Simulation summary

| compound | symmetry | functional | result |
|---|---|---|---|
| Ca2Pd3Ag | P63/mmc | DFT-r2SCAN | reflectance at 450 nm 53 %; reflectance at 550 nm 51 %; reflectance at 633 nm 52 %; reflectance at 650 nm 53 % |
| Bi2Ge2Zr5 | #64 | DFT-r2SCAN | atomic volume 22.1 A^3/atom |
| In2Ir12Si7 | #174 | DFT-r2SCAN | ⟨q_Bader⟩(Ir) -1.09 e; ⟨q_Bader⟩(In) 1.04 e; ⟨q_Bader⟩(Si) 1.56 e |
| La5Pb3Zn | #193 | DFT-r2SCAN | shear modulus G 21.1 GPa; Young's modulus 55.3 GPa; Poisson's ratio 0.31; calculated density 7.88 g cm⁻³; B 47.3 GPa; universal anisotropy index (5G_V/GR + KV/KR − 6) 0.16 |
| LaZrZn4 | P6/mmm | DFT-r2SCAN | formation energy -0.38 eV/atom |
| GeP4Rb4S12 | #15 | r²SCAN+rVV10 | m*_DOS (electrons) 3.0 mₑ; CB effective density of states at 300 K 1.3e+20 cm^-3; spacing of the two lowest CBs 0.00 eV; hole mass 4.4 mₑ; m*_DOS,h 5.6 mₑ; effective density of states for holes at T = 300 K 3.3e+20 cm^-3 |
| Cl2Po2Th | #12 | r²SCAN+rVV10 | imaginary part of the interband dielectric function at 0.5 eV 1.2; imaginary part of the interband dielectric function at 0.75 eV 4.0; imaginary part of the interband dielectric function at 1 eV 17; imaginary part of the interband dielectric function at 1.25 eV 5.5; imaginary part of the interband dielectric function at 1.5 eV 3.4; imaginary part of the interband dielectric function at 2 eV 2.6 |
| Ga6MnY2 | #225 | DFT-r2SCAN | log-log slope of magnetic moment versus volume 1.12; B 82.6 GPa |